First-principles data

| compound | space group | case | theory | remark | result |
|---|---|---|---|---|---|
| Sr19O18(O2) | P4/n | - | DFT (r2SCAN) | - | volume per atom 17.6 Å^3/atom |
| Ni13Ca4 | No. 166 | - | DFT (r2SCAN) | - | E_f -0.04 eV/atom |
| ZrMgCa3O6 | No. 167 | - | DFT (r2SCAN) | - | ρ_calc 3.83 g/cm^3; E_compound − E_competing phases 164 meV atom⁻¹; E_coh 5.98 eV/atom |
| CuTa3C2 | No. 194 | - | DFT (r2SCAN) | - | net magnetic moment μ 0.00 μB per atom |
| Ni2CuGaAl2 | P-3m1 | neutral Cu vacancy | DFT (r2SCAN) | - | ΔM_tot per vacancy 0.00 μ_B |
| AlCoAcLaO6 | No. 129 | (1 0 2)-oriented surface, without spin polarization | DFT (r2SCAN) | - | surface energy σ 1.75 J m-2 |
| Al2SiS | No. 122 | - | DFT (r2SCAN) | - | net magnetic moment μ 0.00 μB per atom |
| In4CdP4S | No. 160 | - | hybrid DFT (HSE06) | - | theoretical energy gap 1.30 eV |
| CrLaSrGeO6 | No. 216 | - | r2SCAN+rVV10, with faces that a learned potential relaxed and DFT didn't | - | formation energy of a 5 nm nanoparticle from MLIP-relaxed slabs (no DFT relaxation) -2.752 eV/atom |
| Ti5K2O10 | No. 63 | - | SCAN | - | volume per atom 14.3 Å^3/atom |
| PtRhSi2 | No. 11 | - | DFT (r2SCAN) | - | modulus of rigidity 101 GPa; Young's modulus of elasticity 261 GPa |
| Hf4Te3 | No. 139 | - | r2SCAN+rVV10 | - | theoretical energy gap 0.00 eV |
| Ni2Fe3Mn3Zr4 | No. 38 | - | DFT (r2SCAN) | - | ρ_calc 7.37 g/cm^3; E_compound − E_competing phases 4 meV atom⁻¹; E_coh 4.89 eV/atom; DOS at the Fermi level 0.41 per eV per atom |
| Sc4GeTe3 | No. 65 | (2 0 1)-oriented surface | RPBE | on (201), N next to Sc, H to Ge and Sc | RPBE energy barrier for dissociative chemisorption of NH3(g) 0.52 eV; dissociation barrier of adsorbed NH3 (RPBE) 1.22 eV; transition-state energy E_TS for dissociative adsorption of NH3 with the RPBE functional 0.52 eV |
| Rh2Os3Ni3Ta4 | No. 6 | (0 1 2)-oriented surface, without spin polarization | DFT (r2SCAN) | - | surface energy σ 2.81 J m-2 |
| Fe7Zr4Si | No. 166 | - | DFT (r2SCAN) | - | bulk modulus B 131 GPa |